[r2SCAN+rVV10] α-SnO (P4/nmm) (remark: doubtful: it includes the strain energy of another functional's geometry): enthalpy of formation = -1.50 eV per atom; vs measured: formation enthalpy -285.8 kJ/mol, or -1.481 eV/atom (298 K)
[DFT-PBE] PbTaSi2C2Ge2 (P2, No. 3): enthalpy of formation = 0.49 eV per atom
[DFT-PBEsol] LiAgGa2Te4 (lithium silver gallium telluride) (I-4, No. 82): enthalpy of formation = -0.41 eV per atom
[DFT-PBE] Rb2CaSnCl5Br (Amm2, No. 38) (remark: doubtful: it includes the strain energy of another functional's geometry): enthalpy of formation = -1.81 eV per atom
[DFT-PBEsol] WCu (Cmme) (remark: doubtful: it includes the strain energy of another functional's geometry): enthalpy of formation = 0.24 eV per atom
[DFT-PBE] ordered Zr0.5Ti0.5O2 (P2_1, No. 4) (remark: doubtful: it includes the strain energy of another functional's geometry): enthalpy of formation = -3.24 eV per atom; vs measured: ZrTiO4 (Pbcn): formation enthalpy -2024.1 kJ/mol (298 K)
[DFT-PBE] MgZnCdO3 (magnesium zinc cadmium oxide) (Cm, No. 8): enthalpy of formation = -1.64 eV per atom
[r2SCAN+D3(BJ)-ATM] ditantalum pentoxide (Ta2O5) (Cm, No. 8) (remark: doubtful: it includes the strain energy of another functional's geometry): enthalpy of formation = -3.04 eV per atom; vs measured: Ta2O5 (phase not stated): formation enthalpy -489 kcal/mol, or -3.029 eV/atom (298 K)
[r2SCAN+rVV10] 3R-tungsten(IV) sulfide, 2D sheet, 1-layer slab (remark: doubtful: it includes the strain energy of another functional's geometry): enthalpy of formation = -0.90 eV per atom
[DFT-r2SCAN] 3C-carborundum (F-43m, No. 216) (remark: doubtful: it includes the strain energy of another functional's geometry): enthalpy of formation = -0.36 eV per atom; vs measured: formation enthalpy -65.3 kJ/mol (β, cubic, 298 K)
[RPBE] TiIrO4 (Cmmm) (remark: doubtful: it includes the strain energy of another functional's geometry): enthalpy of formation = -1.66 eV per atom
[DFT-PBEsol] Pt-Zn-Sn compound Pt3Zn3Sn2 (Pmm2, No. 25): enthalpy of formation = -0.29 eV per atom